First-principles data

formula  symmetry  functional  result
TaGa2Al  No. 119  DFT (r2SCAN)  N(E) within ~0.2 eV of EF 0.129 states/eV per atom; intraband plasma frequency ωp (isotropic average) 2.149 eV; basal-plane Drude plasma energy ħω_p 2.275 eV; Drude plasma energy ħω_p along the c axis 1.871 eV; bulk resistivity × MFP, directional mean 56.13 10⁻¹⁶ Ω m²; in-plane ρλ product 54.27 10⁻¹⁶ Ω m²
MgRuTe  No. 216  v2-sregTM  N(E) within ~0.2 eV of EF 0.976 states/eV per atom; ⟨vF⟩ 4.272 10⁵ m/s